Simulation summary

gallium nitride (GaN), defect pair of a nitrogen interstitial and manganese at the gallium position, charge +1, spin 2, about Cs symmetry, nucleus: Mn with 5 N at 1.83 to 2.03 Å, part of the defect and with the most spin / HSE06 (remark: not checked against measurements; a state with opposed spins is lower; not HSE06's ground state) / C<sub>Q</sub>(⁵⁵Mn): 50.0 MHz / η<sub>Q</sub>: 0.15
reaction Cu(acac)2(g) + Si2H6(g) → Cu(s) + 2 SiH3OC(CH3)(CHC(CH3)(O))(g), acac: acetylacetonate / optB88-vdW//rev-vdW-DF2 (remark: this method missed its lab check, putting depositions too far uphill) / E<sub>elec</sub>(products) − E<sub>elec</sub>(reactants): -1.65 eV / ΔG<sub>rxn</sub> (200 °C, each gas at 1 bar): -1.58 eV / ΔG<sub>rxn</sub> (300 °C, each gas at 1 bar): -1.58 eV / ΔG<sub>rxn</sub> (400 °C, each gas at 1 bar): -1.57 eV
amorphous indium-zinc oxide (2:1 In:Zn), O atom (neighbours Zn at 1.97 Å (which has 4 O), Zn at 1.98 Å (4 O), In at 2.06 Å (4 O), In at 2.35 Å (6 O)), defect-free, quenched sample 5 / r²SCAN ΔSCF (remark: not checked against measurements; a learned potential made the glass) / core-electron binding energy shift ΔCEBE of O 1s from the O mean in the defect-free film: 0.28 eV
4H-silicon carbide (space group No. 186), defect pair of vanadium at the silicon position and fluorine at the carbon position, 4H polytype, charge +3, spin 1/2, on the quasi-cubic site of C and the quasi-cubic site of Si, about C1 symmetry, nucleus: C with 3 Si at 1.86 to 1.92 Å and 1 V at 1.89 Å, 1.89 Å from the atom with the most spin / r²SCAN on HSE06 geometries / site spin magnetisation (Voronoi-cell integration): -0.037 electrons
Ni(CH<sub>2</sub>CHCH<sub>2</sub>)<sub>2</sub>* dissociation to Ni(CH<sub>2</sub>CHCH<sub>2</sub>)(CH<sub>2</sub>CHCH)* + H* on Ni-terminated δ-Ni<sub>2</sub>Si(100) (cell axes ordered b < a < c) / optB88-vdW//rev-vdW-DF2 (remark: the same calculation in rev-vdW-DF2 missed its lab check) / energy barrier for the surface reaction from the adsorbed initial state: 0.83 eV
IGZO (InGaZnO<sub>4</sub>) (space group No. 10), defect pair of nitrogen at the oxygen position and magnesium at the zinc position, with its cations ordered, on the O site with 2 Ga + 2 Zn neighbours at a mean 1.99 Å, net spin 1 μB at charge +2 and 0 μB at charge +1, in a metastable form at charge +1 / DD-r²SCAN (remark: one charge is never the lowest (negative U); the pair isn't bound at some charges; such barriers missed their lab check, and real ones can be far lower) / classical electron trapping barrier from configuration-coordinate potential energy curves, defect charge +2 before capture: 0.07 eV / non-radiative electron-capture barrier by Marcus theory, starting from charge state +2: 0.07 eV / classical barrier to hole trapping by the defect in charge state +1, from configuration-coordinate curves: 0.11 eV / hole capture barrier from Marcus theory (initial charge state +1): 0.09 eV
rhodium aluminide (RhAl) (space group No. 221), vacancy-mediated migration of nickel, on Al's site, paired with a vacancy of Al, rich limits set by the pure elements or spontaneous vacancies, ignoring other compounds / RPBE on r²SCAN geometries (remark: the same calculation in r2SCAN missed its lab check; diffusion in real samples may be far faster) / E<sub>a</sub> for diffusion, equilibrium c<sub>v</sub>, Rh-rich: 2.73 eV / E<sub>a</sub> for diffusion, equilibrium c<sub>v</sub>, Al-rich: 4.31 eV
a single Al adatom at an A step (with a square microfacet) of Rh(111) / transition-state theory on RPBE with PBEsol's prefactor (remark: the same calculation in r2SCAN+rVV10 missed its lab check on barriers; the prefactor is assumed, and may be tenfold off) / Γ<sub>ex</sub> per path for step descent at 25 °C: 6.4e+06 s⁻¹ / Γ<sub>ex</sub> per path for step descent at 100 °C: 9.4e+07 s⁻¹ / Γ<sub>ex</sub> per path for step descent at 250 °C: 2e+09 s⁻¹ / Γ<sub>ex</sub> per path for step descent at 400 °C: 1.1e+10 s⁻¹
amorphous phase of Nb<sub>2</sub>O<sub>5</sub>, one H2O molecule, at one cell's bottleneck, in a ring of 8 Nb and 8 O atoms, centred 2.13 Å from the nearest atom of the undisturbed glass, closest contact H to O 1.68 Å / transition-state theory on r²SCAN+rVV10 (remark: not checked against measurements; a learned potential made the glass; may hold only below about 10^-8 Pa; for the intact gas, which may also react with the glass; the energy may include a settling of the glass; a lower path may be missing; uncertain by an order of magnitude or more; a real film may be far more permeable) / log10(P in mol/m/s/Pa) for the given cell, dilute-gas regime, 25 °C: -17.7
gas-phase formation of SiH<sub>2</sub>ISiCl<sub>3</sub> and SiCl<sub>3</sub>I from SiH<sub>2</sub>I<sub>2</sub> and Si<sub>2</sub>Cl<sub>6</sub> by silylation / ωB97M-V//ωB97X-D3(BJ) (remark: not checked against measurements; a lower saddle may exist) / H(TS) − H(separated reactants) at 298 K on the singlet (S = 0) surface: 283.2 kJ/mol
the aqueous cleavage of the Si-C bond of Si(OH)3-CH2F (a cluster model of a low-k film, as made or after a plasma) by HF2⁻, 3 further explicit waters, etchant at 1 mol/L, associative path / LC-ωPBE-D3(BJ)/SMD//B3LYP-D4 (remark: this method missed its lab check; B3LYP-D4 and ωB97M-V disagree, so the saddle may be misplaced) / Gibbs free energy barrier at 25 °C (largest rise from the reactants or any preceding minimum): 142.8 kJ/mol / log10 of the Eyring rate constant per bond (s⁻¹) at 25 °C and 1 M etchant: -12.2
O-vacancy–2H complex near the interface of an Al<sub>2</sub>O<sub>3</sub> overlayer on GaN(0001), 1.1 Å into the amorphous Al2O3 from interface 1, the Ga face, (0001), of GaN against Al2O3 / r2SCAN (remark: one site in one model; includes a wider rearrangement of the stack; a lower structure may be missing; not checked against measurements) / total binding energy with respect to 2 isolated H atoms (positive = stable), with the charge state held at +2: 5.11 eV / E<sub>b</sub> relative to 2 isolated H atoms (E<sub>b</sub> > 0 if bound), E<sub>F</sub> at midgap of GaN: 5.11 eV